Q: What does r²SCAN give for the Si–O complex (Si<sub>Ga</sub>–O<sub>i</sub>) in monoclinic InGaZnO<sub>4</sub> (IGZO) (space group P2/m, #10) (Ga and Zn ordered in rows, charge +1, C1 but nearly Cs symmetry, local vibrational mode: the 3rd highest of 4) (remark: its lab check passed, but had no case like this)?
A: The harmonic vibrational wavenumber is 793 1/cm and the wavenumber ν̃ in the harmonic approximation (Si-30 replacing Si-28 on the defect's Si site) is 783 1/cm.